Calculated properties

N diffusion into the Rh(111) surface, the most weakly bound atom of an adsorbed layer of 5.3 N atoms/nm² (3 per cell), with the others left on the surface, from its most stable site on the surface to that up to 2.15 Å deep | rev-vdW-DF2 + harmonic transition-state theory (remark: not checked against measurements) | log10 k (k in s⁻¹) at 200 °C -8.0 | log10 k (k in s⁻¹) at 300 °C -4.3 | log10 k (k in s⁻¹) at 400 °C -1.8
amorphous La2Si2O7, reaction La-O + H2O → La-OH + H-O of one molecule with one La-O bond, at one 2.16 Å bond picked for a low transition state, with the attacked La bonded to 6 O, and the leaving O to 3 La at angles of 127° and 138° to the bond | transition-state theory on r2SCAN+rVV10 (remark: not checked against measurements; a learned potential made the glass; other bonds change too; the search is unsure in glasses with a metal; the attacked bond doesn't fully break; a higher saddle may lie on the way; no tunnelling or back reaction) | log10 of the reaction rate constant k in s⁻¹ at 400 °C, starting from the molecular precursor state beside the bond 9.4 | log10 of the rate in s⁻¹, normalized per bond, at the equilibrium gas loading for 1 bar and 400 °C 9.4 | log10 of the reaction rate constant k in s⁻¹ at 900 °C, starting from the molecular precursor state beside the bond 11.1 | log10 of the rate in s⁻¹, normalized per bond, at the equilibrium gas loading for 1 bar and 900 °C 8.5
Si₃₂C₁₆O₄₈H₃₂ supercell representing OSG (SiCOH) with one CH₂ bridge per three oxygen bridges, reaction Si-C + NH3 → Si-NH2 + H-C of one molecule with one Si-C bond, at one 1.86 Å bond picked for a low transition state, with the attacked Si bonded to 2 O and 2 C, and the leaving C to 2 H and 2 Si at angles of 105°, 106° and 126° to the bond | transition-state theory on r2SCAN+rVV10 (remark: not checked against measurements; the glass is a bond-switching model; may be several orders of magnitude too high; no tunnelling or back reaction) | log10 of the reaction rate constant k in s⁻¹ at 25 °C, starting from the molecular precursor state beside the bond -23.1 | log10 of the rate in s⁻¹, normalized per bond, at the equilibrium gas loading for 1 bar and 25 °C -23.3
outward hopping of N atoms at the stepped (211) facet of Ir, 1.4 N atoms/nm², from its most stable site 2.15 to 4.3 Å deep to that up to 2.15 Å deep | BEEF-vdW + harmonic transition-state theory on rescaled rev-vdW-DF2 geometries and vibrations | log10 k (k in s⁻¹) at 200 °C -3.8 | log10 k (k in s⁻¹) at 300 °C -0.8 | log10 k (k in s⁻¹) at 400 °C 1.3
amorphous-phase HfSiO₄, reaction Hf-O + H2 → Hf-H + H-O of one molecule with one Hf-O bond, at one 1.94 Å bond picked for a low transition state and for a low product, with the attacked Hf bonded to 7 O, and the leaving O to 2 Hf at an angle of 122° to the bond | transition-state theory on r2SCAN+rVV10 (remark: not checked against measurements; a learned potential made the glass; other bonds change too; may be several orders of magnitude too high; the search is unsure in glasses with a metal; the attacked bond doesn't fully break; no tunnelling or back reaction) | log10 of the reaction rate constant k in s⁻¹ at 25 °C, starting from the molecular precursor state beside the bond 2.6 | log10 of the rate in s⁻¹, normalized per bond, at the equilibrium gas loading for 1 bar and 25 °C -11.5
gas-phase reaction Al(CH3CH(CH2)CH3)2(N(CH3)2) → Al(CH3CH(CH2)CH2)(CH3CH(CH2)CH3) + HN(CH3)2 | transition-state theory on PBE0-D3(BJ) with Lindemann falloff (remark: the same calculation in ωB97M-V missed its lab check on main-group rates; the saddle lies below the separated products) | log10 of the first-order rate constant in s⁻¹ at 300 °C under 100 Pa of N₂ -1.4
gas-phase reaction Al(iPr-amd)(C2H5)2 → AlH(iPr-amd)(C2H5) + C2H4, iPr-amd: N,N'-diisopropylacetamidinate | transition-state theory on ωB97M(2)//PBE0-D3(BJ) with Lindemann falloff (remark: the same calculation in ωB97M-V missed its lab check on main-group rates) | log10 of the first-order rate constant in s⁻¹ at 300 °C under 100 Pa of N₂ -7.4
amorphous-phase InGaZnO₄, reaction In-O + H2O → In-OH + H-O of one molecule with one In-O bond, at one 2.19 Å bond picked as typical, with the attacked In bonded to 6 O, and the leaving O to 4 In at angles of 108°, 112° and 139° to the bond | transition-state theory on r2SCAN+rVV10 (remark: not checked against measurements; a learned potential made the glass; other bonds change too; may be several orders of magnitude too high; the search is unsure in glasses with a metal; includes the molecule's move from another atom, where it may react more easily; the attacked bond doesn't fully break; no tunnelling or back reaction) | log10 of the reaction rate constant k in s⁻¹ at 25 °C, starting from the molecular precursor state beside the bond -1.8